DFT (LDA) predicts that a Pb$_{Al}$ center (site 2 of 2) in AlInN$_2$ (space group P3m1) (at a (0001) biaxial strain of -0.75% (ordered structure's axes), site fraction 1/8) has a theoretical energy gap between occupied and unoccupied states of 0.000 eV.

evGW0@r2SCAN predicts that Al-site vanadium in AlN (1 of 36 replaced) has a theoretical energy gap between occupied and unoccupied states of 3.117 eV.

M08-HX gives a neutral V$_{Ca}$ center (site 2 of 2) in AgCa$_2$LiCl$_6$ (space group R3) (cell size N$_{atoms}$ = 30) a theoretical energy gap between occupied and unoccupied states of 3.302 eV and a largest local spin magnetic moment μ$_{spin}$ of 0.444 μ_B.

DD-RSH-CAM predicts that a neutral Mn$_{Ni}$ center in NiMnF$_6$ (space group R-3) (cell size N$_{atoms}$ = 32) has a theoretical energy gap between occupied and unoccupied states of 2.418 eV, a total magnetic moment per cell of 23 μ_B and a largest local spin magnetic moment μ$_{spin}$ of 4.305 μ_B.